## monoclinic As2 O7 Zn2 (C2/m)
r2SCAN results
density: 4.99 g/cm³
energy above competing phases: 10 meV/atom
cohesive energy: 4.07 eV/atom

## monoclinic Br2 I3 La2 (P21/m)
r2SCAN+D4 results
volume: 37.0 Å³/atom

## Li2BaMn4N4 (I4/mmm)
r2SCAN results
density: 5.30 g/cm³
energy above competing phases: 36 meV/atom
cohesive energy: 3.99 eV/atom

## orthorhombic Hf1 Se4 Zr2 (Pnnm), compare: mixture
LDA results
volume in LDA: 21.11 Å³ per atom
formation energy in LDA: -1.394 eV per atom

## hexagonal Bi2 Se3 (P63/m)
r2SCAN+rVV10 results
net moment: 0.00 μB/atom

## tetragonal Mn1 S2 (103) (I-42d)
r2SCAN+rVV10 results
work function: 5.83 eV

## tetragonal Fe1 In1 O6 Te1 (P-421m)
r2SCAN results
volume: 11.6 Å³/atom

## Ba2Sr6Ti5Re3O24 (R-3)
r2SCAN+U results
density: 6.65 g/cm³
energy above competing phases: 23 meV/atom
states at Fermi level: 0.05 per eV per atom

## Ti4GaB7 (Cmmm), no spin
r2SCAN results
calculated band gap: 0.00 eV

## monoclinic C3 N1 (C2/m)
r2SCAN+rVV10 results
density: 2.54 g/cm³
energy above competing phases: 222 meV/atom
cohesive energy: 6.77 eV/atom

## orthorhombic O5 Ru2 (Pnma)
r2SCAN results
shear modulus: 101 GPa
Young's modulus: 255 GPa

## monoclinic Cr1 Si3 (P2/c)
r2SCAN results
net moment: 0.00 μB/atom

## triclinic O5 Pt1 Se1 (P-1)
r2SCAN+rVV10 results
density: 7.08 g/cm³
energy above competing phases: 130 meV/atom
cohesive energy: 3.81 eV/atom

## orthorhombic Cu1 F1 Fe1 O5 Te1 (Pna21)
r2SCAN+U results
energy of formation: -1.40 eV/atom

## orthorhombic Cd1 Fe2 Te4 (Pmn21)
HSE06 results
calculated band gap: 1.19 eV

## tetragonal Al6 Cu1 Fe2 Pd3 (112) (P4/mmm)
r2SCAN results
work function: 4.50 eV

## orthorhombic Al1 F6 Rb1 Zn1 (Imma)
HSE06 results
calculated least direct gap: 7.33 eV

## rhombohedral Mg3 O4 V1 (R-3m)
r2SCAN+DMFT at 600 K results
magnetic ions' share of the states at the poorer edge of the gap by DMFT, taken as 0 if there is no gap or a wide band sets it: 91 %

## trigonal Fe1 Ga2 In2 N1 O7 Zn1 (P3m1)
r2SCAN+U results
calculated least direct gap: 1.95 eV

## monoclinic Pt1 Te4 Ti2 (P2/m)
r2SCAN+rVV10 results
remark: the magnetic order is undecided
net moment: 0.01 μB/atom

## rhombohedral B1 Be13 Fe2 (R-3m)
r2SCAN results
volume: 7.9 Å³/atom

## PbCu6O8 (Fm-3m)
r2SCAN results
volume: 13.1 Å³/atom

## triclinic Br6 Po1 Ru1 (P-1)
HSE06+D3 results
calculated band gap: 1.18 eV

## tetragonal Fe4 Ge2 Rh2 Si4 Y3 (I4/mmm)
r2SCAN results
shear modulus: 72 GPa
Young's modulus: 182 GPa